Simulation summary

ScHfZr2O (scandium hafnium zirconium oxide) [P4/mmm, No. 123] by DFT-r2SCAN -> computed E_g 0.0 eV
EuICl [Pnma, No. 62] by DFT-HSE06 -> computed E_g 3.1 eV
RbK2O(NO2) [I4cm, No. 108] by DFT-HSE06 -> computed E_g 1.2 eV
Sr-Mg-Zn-In compound SrMg2ZnIn [I4mm, No. 107] by DFT-r2SCAN -> computed E_g 0.0 eV